{"formula": "GaN", "case": "Be-P pair (Be_Ga–P_N), in its lowest form at each charge", "xc": "r²SCAN", "remark": "not checked against measurements", "relaxation volume (charge +1, Fermi level at the valence band top) [Å³]": 7.3, "relaxation volume (charge +1, Fermi level at the conduction band bottom) [Å³]": 13.0, "slope of the formation energy with tensile biaxial strain in the (001) plane (charge +1, Fermi level at the valence band top) [meV/%]": -97, "slope of the formation energy with tensile strain under uniaxial stress along [100] (charge +1, Fermi level at the valence band top, minimum over orientations) [meV/%]": -139, "slope of the formation energy with tensile strain under uniaxial stress along [100] (charge +1, Fermi level at the valence band top, maximum over orientations) [meV/%]": 85}
{"formula": "4H-SiC", "case": "B-Ga pair (B_Si–Ga_Si), in its lowest form at each charge", "xc": "DD-r2SCAN", "remark": "the pair may not be bound; not checked against measurements", "relaxation volume (charge -2, Fermi level at the valence band top) [Å³]": -1.3, "relaxation volume (charge -2, Fermi level at the conduction band bottom) [Å³]": -2.3, "slope of the formation energy with tensile biaxial strain in the (001) plane (charge -2, Fermi level at the valence band top) [meV/%]": 102, "slope of the formation energy with tensile strain under uniaxial stress along [100] (charge -2, Fermi level at the valence band top, minimum over orientations) [meV/%]": 35, "slope of the formation energy with tensile strain under uniaxial stress along [100] (charge -2, Fermi level at the valence band top, maximum over orientations) [meV/%]": 46}
{"formula": "AlAs", "case": "Br interstitial (Br_i), in the lowest form on its migration path", "xc": "HSE06", "remark": "not checked against measurements", "relaxation volume (charge +1, Fermi level at the valence band top) [Å³]": 26.1, "relaxation volume (charge +1, Fermi level at the conduction band bottom) [Å³]": 22.6}
{"formula": "ZnSe", "case": "Ge substitutional on Zn (Ge_Zn), in its lowest form at each charge", "xc": "HSE06", "remark": "not checked against measurements", "relaxation volume (charge +2, Fermi level at the valence band top) [Å³]": 11.7, "relaxation volume (charge +2, Fermi level at the conduction band bottom) [Å³]": 34.8, "slope of the formation energy with tensile biaxial strain in the (001) plane (charge +2, Fermi level at the valence band top) [meV/%]": -39, "slope of the formation energy with tensile strain under uniaxial stress along [110] (charge +2, Fermi level at the valence band top) [meV/%]": -19}
{"formula": "α-quartz SiO2", "sg": "P3221", "case": "S on O's site next to interstitial Cu, in its lowest form at each charge", "xc": "DD-r2SCAN", "remark": "not checked against measurements", "relaxation volume (charge +1, Fermi level at the valence band top) [Å³]": 29.3, "relaxation volume (charge +1, Fermi level at the conduction band bottom) [Å³]": 49.9, "slope of the formation energy with tensile biaxial strain in the (001) plane (charge +1, Fermi level at the valence band top) [meV/%]": -128, "slope of the formation energy with tensile strain under uniaxial stress along [100] (charge +1, Fermi level at the valence band top, minimum over orientations) [meV/%]": -63, "slope of the formation energy with tensile strain under uniaxial stress along [100] (charge +1, Fermi level at the valence band top, maximum over orientations) [meV/%]": -49}
{"formula": "zinc-blende ZnS", "case": "Ag substitutional on Zn (Ag_Zn), in its lowest form at each charge", "xc": "r²SCAN", "remark": "not checked against measurements", "relaxation volume (charge -1, Fermi level at the valence band top) [Å³]": 6.6, "relaxation volume (charge -1, Fermi level at the conduction band bottom) [Å³]": -2.8, "slope of the formation energy with tensile biaxial strain in the (001) plane (charge -1, Fermi level at the valence band top) [meV/%]": -26, "slope of the formation energy with tensile strain under uniaxial stress along [110] (charge -1, Fermi level at the valence band top) [meV/%]": -13}
{"formula": "GaAs", "case": "Ta interstitial (Ta_i), in its lowest form at each charge", "xc": "DD-r2SCAN", "relaxation volume (charge 0) [Å³]": 13.2, "slope of the formation energy with tensile biaxial strain in the (001) plane (charge 0) [meV/%]": -71, "slope of the formation energy with tensile strain under uniaxial stress along [110] (charge 0, minimum over orientations) [meV/%]": -50, "slope of the formation energy with tensile strain under uniaxial stress along [110] (charge 0, maximum over orientations) [meV/%]": -19}
{"formula": "monoclinic HfO2", "sg": "P21/c, no. 14", "case": "Sr-Ti pair (Sr_Hf–Ti_Hf), in its lowest form at each charge", "xc": "DD-r2SCAN", "remark": "the pair may not be bound; not checked against measurements", "relaxation volume (charge -3, Fermi level at the valence band top) [Å³]": 17.0, "relaxation volume (charge -3, Fermi level at the conduction band bottom) [Å³]": 13.3}